[r²SCAN+U] Lu3TiO6 in Ia-3, neutral Ti vacancy, Ti-rich: formation energy E_f = 3.51 eV
[DFT-HSE06] monoclinic Cu4Mg4NiO9 in C2/m, No. 12: calculated band gap Eg = 3.15 eV
[DFT-PBEsol] LaCoSi in P4/nmm: formation energy = -0.72 eV atom⁻¹
[r²SCAN+rVV10] alphaII-vanadium oxyphosphate: bulk modulus = 56 GPa
[DFT-r2SCAN] tetragonal TaNbSb in P4/nmm, No. 129: formation energy = -0.17 eV atom⁻¹
[DFT-r2SCAN] hexagonal Sc3Ta2Pb2B8 in P-6m2, No. 187: bulk modulus = 140 GPa
[DFT-r2SCAN] (NH4)3MgZn4In2F15 in C2, (001) surface: surface energy γ = 0.49 J/m^2
[RPBE] tetragonal RuZn3(112) surface in I4/mmm, No. 139: H adsorption energy (RPBE) = -0.29 eV, S adsorption energy (RPBE) = -1.11 eV, RPBE adsorption energy of H relative to that of S = 0.82 eV
[DFT-HSE06] triclinic GeNb7S16 in P-1, No. 2: calculated band gap Eg = 0.32 eV
[DFT-r2SCAN] Sc4Ti2Cu8Be12Zn3 in I4/mmm, (001) surface: surface energy γ = 1.84 J/m^2
[DFT-PBEsol] triclinic Na3Li12ScV15O45(BO3) in P1, No. 1: magnetic moment = 0.00 Bohr magnetons per atom
[RPBE] tetragonal Er2Pt9Ga3(001) surface in I4/mmm, No. 139 (remark: on (001), C next to Pt, O to Ga): RPBE energy barrier for dissociative chemisorption of CO2(g) = 2.26 eV, transition-state energy ETS for dissociative adsorption of CO2 with the RPBE functional = 2.26 eV
[r²SCAN+rVV10] RbLi4Ti16Ga14Al4 in P4/mmm: ⟨γ⟩_Wulff = 0.40 J/m^2, fraction of the Wulff shape covered by the predominant {hkl} family = 83 %, Wulff shape flatness = 9.04, crystal elongation from the Wulff construction = 1, sphericity Ψ of the equilibrium particle shape = 0.46
[DFT-r2SCAN] rhombohedral Sc15HfO24 in R-3, No. 148: bulk modulus = 180 GPa
[r²SCAN+rVV10] orthorhombic Cs2HfTe3(111) surface in Cmcm, No. 63: surface energy γ = 0.27 J/m^2
[DFT-HSE06] monoclinic Ge3I4Br2 in C2/m, No. 12: calculated smallest direct gap = 2.63 eV